{"compound": "CaCu3S3", "space_group": "R-3, No. 148", "method": "DFT-r2SCAN", "bulk modulus B_0 [GPa]": 71}